Ba₂MgFe₂B₂P₄O₁₈ (P1); r²SCAN+U; effective hole mass along a direction 3° from the a axis 32 m0